orthorhombic CoMoRhTa [Fmmm] was studied in LDA (remark: doubtful: it includes the strain energy of another functional's geometry), where its energy of mixing from Mo2RhCo and Ta2RhCo in the Pmmm structure equals -14 meV/atom.